Simulation summary

Crystal; Case; Method; Result
the first transition state in the aqueous cleavage of the In-N bond of InF2(H2O)-NHIn(OH)2(H2O) (a cluster model of InN) by H2O2 (keeping its O-O bond); "3 further explicit waters, etchant at 1 mol/L, a path on which the metal first binds the new group; at this point: In-O forms"; B3LYP-D4/C-PCM; "distance between the central In and the leaving N 2.163 Å; magnitude of the imaginary wavenumber 78 cm-1; d(In–O) of the forming bond 3.199 Å; bond angle between the attacking and departing groups 83 °"
the first transition state in the aqueous cleavage of the In-N bond of In(NH2)2(NH3)-NHIn(NH2)2(NH3) (a cluster model of InN) by HCl; "3 further explicit waters, etchant at 1 mol/L, its parts already together, a path on which the metal first binds the new group; at this point: In-Cl forms"; B3LYP-D4/C-PCM; "distance between the central In and the leaving N 2.195 Å; magnitude of the imaginary wavenumber 39 cm-1; d(In–Cl) of the forming bond 3.218 Å; bond angle between the attacking and departing groups 75 °"